{"formula": "tetragonal Tl6YLu", "sg": "#123", "xc": "r²SCAN", "cell volume per atom [Å³/atom]": 26.2}
{"formula": "Pb2SnHgSe4", "sg": "P2/m", "xc": "MS2", "remark": "doubtful: it includes the strain energy of another functional's geometry", "formation enthalpy [eV per atom]": -0.36}